First-principles data

Ti2Pt2Cu (No. 127) was studied in DFT-r2SCAN, where its mean Bader charge (Ti) equals 1.57 e, its mean Bader charge (Pt) equals -1.55 e and its mean Bader charge (Cu) equals -0.04 e. Within DFT-r2SCAN, La2Rh4Sn3 (No. 64) is found to have a mean Bader charge (La) of 1.46 e, a mean Bader charge (Rh) of -0.89 e and a mean Bader charge (Sn) of 0.22 e. CaYPtAu (No. 38) was studied in DFT-r2SCAN, where its mean Bader charge (Ca) equals 1.39 e, its mean Bader charge (Y) equals 1.75 e, its mean Bader charge (Pt) equals -1.72 e and its mean Bader charge (Au) equals -1.41 e. CsH2AsO4 (Fdd2) was studied in DFT-r2SCAN, where its mean Bader charge (Cs) equals 0.91 e, its mean Bader charge (H) equals 0.66 e, its mean Bader charge (As) equals 2.81 e and its mean Bader charge (O) equals -1.26 e.